First-principles data

1. 4H-SiC, titanium-nitrogen pair (Ti_Si–N_i), 4H polytype, charge +2, spin 1/2, on the quasi-cubic site of Si, about Cs symmetry, nucleus: C with 3 Si at 1.85 to 1.87 Å and 1 Ti at 1.96 Å, 2.71 Å from the atom with the most spin, mean of 2 alike: PBEsol on HSE06 geometries A_iso(¹³C) 10.3 MHz, b(¹³C) (where A∥ = a + 2b) 4.06 MHz, spin density integrated over the atom's Voronoi cell 0.036 electrons
2. diamond (C), sulfur at a substitutional site (S_C), charge -1, spin 1/2, about C2v symmetry, nucleus: C with 4 C at 1.54 to 1.55 Å, 4.57 Å from the atom with the most spin, mean of 2 alike: DFT-HSE06 (remark: probably depends on the cell's size) A_iso(¹³C) 15.6 MHz, b(¹³C) (where A∥ = a + 2b) -0.13 MHz, spin density integrated over the atom's Voronoi cell 0.004 electrons, atomic s spin population ρs (PAW sphere) 0.002 electrons